First-principles data

Calculations on P2₁/c La₂SiO₅ (101̄) covered by R3̄c ZnCO₃ (101̄4) with r²SCAN+rVV10 yield a work of separation of 1.07 J/m², a shortest distance across of 1.89 Å and an interface dipole of 0.913 eV.
Calculations on Fm-3m Al(111) on Pbca ZnSb(001), fit 2 with r²SCAN+rVV10 (remark: this method failed a lab check: work of separation) yield a work of separation of 0.885 J/m².
Calculations on P6₃mc CdS (112̄0) covered by Fm3̄m Ni (110) with r²SCAN+rVV10 (remark: this method failed a lab check: work of separation) yield a work of separation of 1.96 J/m².
With r²SCAN+rVV10, we obtain for Fddd Ag₂SeO₄ (111) covered by Fm3̄m LaTe (100) (remark: this method failed a lab check: work of separation) a work of separation of 2.90 J/m².
Calculations on R3̄m CuInO₂ (112̄0) covered by Fm3̄m Pt (100) with r²SCAN+rVV10 (remark: this method failed a lab check: work of separation) yield a work of separation of 1.95 J/m².
With r²SCAN+rVV10, we obtain for Co(0001) on Ta2O5(100) (B-type pentoxide structure) (remark: this method failed a lab check: a work of adhesion's change between two substrates) a work of separation of 1.22 J/m², a work of adhesion (at most twice the metal's surface energy) of 1.22 J/m² and a contact angle of 121 degrees.
With r²SCAN+rVV10, we obtain for P2₁ HfZrO₄ (001) [ferroelectric hafnia (100)] covered by P6₃/mmc Tl (101̄0) (remark: this method failed a lab check: work of separation) a work of separation of 0.493 J/m².
Calculations on P63/mmc Ho(10-11) on Pnma TiSi(001) with r²SCAN+rVV10 yield a work of separation of 2.99 J/m², a shortest distance across of 2.79 Å and a contact potential of -0.721 eV.
With r²SCAN+rVV10, we obtain for Fm3̄m Co₂MnGa (100) covered by Fm3̄m Co₂MnSn (100), coincidence cell 3 a work of separation of 6.30 J/m², a shortest distance across of 2.36 Å and a contact potential of -0.0568 eV.
Calculations on Pnma Sr3GeO(010) on I-42m Zr3GeO8(001) with r²SCAN+rVV10 yield a work of separation of 1.33 J/m², a shortest distance across of 1.75 Å and an interface dipole of -1.01 eV.
With r²SCAN+rVV10, we obtain for Fd3̄m Ge (111) covered by P2₁/m TiS₃ (001) a work of separation of 0.744 J/m², a shortest distance across of 2.28 Å and an interface dipole of 0.857 eV.
With r²SCAN+rVV10, we obtain for Fm3̄m BaF₂ (111) covered by R3̄m KLuS₂ (101̄4) a work of separation of 0.729 J/m², a shortest distance across of 2.09 Å and an interface dipole of 0.852 eV.